Substitutional Fe on the Al site in rhombohedral AlF3 was studied in HSE06, where its distance between Fe and its nearest neighbor F in the +2 charge state equals 1.74 Å, its displacement of Fe from the lattice site in charge state +2 equals 0.00 Å, its distance between Fe and its nearest neighbor F in the +1 charge state equals 1.74 Å, its displacement of Fe from the lattice site in charge state +1 equals 0.00 Å, its distance between Fe and its nearest neighbor F in the 0 charge state equals 1.91 Å and its displacement of Fe from the lattice site in charge state 0 equals 0.00 Å.
Mg/Ti co-doped rocksalt GaN with 12.5% Mg and 12.5% Ti on the cation sites (σ = 0, single SQS configuration, Ga36Mg6Ti6N48) was studied in HSE06 on r2SCAN+rVV10 geometries (remark: the same calculation in r2SCAN+rVV10 missed its lab check), where its relative energy with respect to the wurtzite phase equals 592.7 meV per formula unit.
wurtzite Al0.67Sc0.33N with 12.5% Lu on the cation sublattice (σ = 0, single SQS configuration, Al26Sc16Lu6N48) was studied in r2SCAN+rVV10, where its ECN of N equals 3.7 and its average bond length of N equals 1.980 Å.
Within r2SCAN, wurtzite ZnO with 33.3% Mg on the cation sublattice ((0001) film, equibiaxial strain +2%, one SQS realization, cell contents Zn32Mg16O48) (remark: not checked against measurements) is found to have a longitudinal bulk acoustic wave velocity along the c axis, open circuit of 6.37 km s⁻¹.